Calculated properties

Crystal; Space group; Functional; Result
ordered CuGaTe₁.₅S₀.₅; No. 5; HSE06; "mean distance from S to its 4 nearest neighbours 2.334 Å; mean distance from Te to its 4 nearest neighbours 2.618 Å"
Cu₂CdSiTe₃S; No. 8; HSE06; "mean distance from S to its 4 nearest neighbours 2.363 Å; mean distance from Te to its 4 nearest neighbours 2.645 Å"
Zn₂Hf₂SO₅; No. 1; r2SCAN; mean distance from S to its 4 nearest neighbours 2.488 Å
ordered CuAlSe₀.₅S₁.₅; No. 5; HSE06; mean distance from S to its 4 nearest neighbours 2.302 Å
ordered BeZnTe₁.₅S₀.₅; No. 8; r2SCAN; "mean distance from S to its 4 nearest neighbours 2.283 Å; mean distance from Te to its 4 nearest neighbours 2.544 Å"
Mg2Hg4SeS5; Cm; HSE06; "mean distance from S to its 4 nearest neighbours 2.533 Å; mean distance from Se to its 4 nearest neighbours 2.614 Å"
Zn2SeS; Cm; r2SCAN; "mean distance from S to its 4 nearest neighbours 2.342 Å; mean distance from Se to its 4 nearest neighbours 2.448 Å"
ordered SnSe₀.₂₅S₀.₇₅; No. 8; PBEsol; "mean distance from S to its 4 nearest neighbours 2.718 Å; mean distance from Se to its 4 nearest neighbours 2.819 Å"
Na₂ZnSnSeS₃; No. 8; r2SCAN; "mean distance from S to its 4 nearest neighbours 2.559 Å; mean distance from Se to its 4 nearest neighbours 2.660 Å"
AgCuIn2S2Te2; C2; r2SCAN; mean distance from S to its 4 nearest neighbours 2.492 Å
AgCuCdSnSeS₃; No. 1; r2SCAN; mean distance from S to its 4 nearest neighbours 2.459 Å
Mg₆Te₅S; No. 6; r2SCAN; "mean distance from S to its 4 nearest neighbours 2.538 Å; mean distance from Te to its 4 nearest neighbours 2.787 Å"